{"compound": "vaterite CaCO3 (Ama2 model)", "method": "GGA-PBEsol", "ΔHf [eV per atom]": -2.3, "experimental value": "CaCO3 (phase not stated): formation enthalpy -2.5022 eV/atom (298 K, polymorph not named, listed separately from calcite)"}